DFT results

CoC6N6H3 (hexacyanocobaltic acid) (P-31m) | r²SCAN-L | mean ¹³C NMR chemical shielding: 37.7 ppm | spread of ¹³C NMR shieldings across sites: 0 ppm